Computed values

- TiAu2 [I4/mmm], Ag_{Au} center, 1 of 18 replaced: N12 average DOS within approximately ±0.4 eV of the Fermi level 0.862 states/eV per atom, electron spin polarization in an energy window around E_F 7.74 %, net spin magnetisation per cell 1.622 Bohr magnetons, maximum local spin moment 0.153 Bohr magnetons
- MgCoGe (100) [P4/nmm], 13.4 Å thick: HSE06 average DOS within approximately ±0.2 eV of the Fermi level 0.481 states/eV per atom
- CuHg2GaSe4 [I-42m], Cd_{Hg} center, 1 of 8 replaced: r2SCAN ΔE_sub -0.98 eV
- CdSnGeO5 [C2/c]: r2SCAN computed largest energy gap near the Fermi level 2.373 eV, computed gap between the highest occupied and lowest unoccupied levels 2.373 eV
- CsRbHOCl [Cm], neutral V_{H} center, 30 atoms/cell: r²SCAN+D4 computed largest energy gap near the Fermi level 1.962 eV, computed gap between the highest occupied and lowest unoccupied levels 1.824 eV
- GaAl3B4N8 [Cm], C_{N} center (site 3 of 8), 1 of 16 replaced: vdW-DF computed largest energy gap near the Fermi level 3.509 eV, computed gap between the highest occupied and lowest unoccupied levels 0.000 eV
- NiCuAl2 [Cm], neutral Al vacancy (next to 9 Al and 3 Ni), 36-atom cell: r²SCAN+rVV10 average DOS within approximately ±0.4 eV of the Fermi level 0.518 states/eV per atom
- monoclinic Cu2SnS3, Bi_{S} center (site 3 of 3), 1 of 18 replaced: r²SCAN+D3(BJ)-ATM ΔE_sub 2.41 eV
- Sc3S2 [R-3c]: SevenNet-0 (machine-learned potential) lowest Γ-point phonon frequency excluding acoustic modes (imaginary reported as negative) 77.11 1/cm
- CoPdSi [P4/nmm], neutral Si-on-Pd antisite, 24-atom cell: r2SCAN average DOS within approximately ±0.4 eV of the Fermi level 0.585 states/eV per atom
- Sn2STe [Pmc2_1], Sb_{Te} center, 1 of 8 replaced: r2SCAN (remark: doubtful) ΔE_sub 1.16 eV
- Ba3ScIr2O9 [P-3m1], Y_{Ba} center (site 1 of 2), 1 of 6 replaced: r2SCAN a-axis lattice constant 5.734 angstrom, lattice constant c 6.976 angstrom, volume change per atom -1.539 %
- CuAuAgIn2Sn [Pmm2]: MS-PBEl average DOS within approximately ±0.4 eV of the Fermi level 0.347 states/eV per atom
- Ta4FeRh (101) [P4/mcc], 5.9 Å thick: PBEsol average DOS within approximately ±0.2 eV of the Fermi level 1.116 states/eV per atom
- SnSi3CGe3 [Pm], Bi_{Ge} center (site 3 of 6), 1 of 12 replaced: r2SCAN ΔE_sub 1.52 eV
- beta-ZrSi (100) [Cmcm], 5.6 Å thick: HISS average DOS within approximately ±0.2 eV of the Fermi level 0.538 states/eV per atom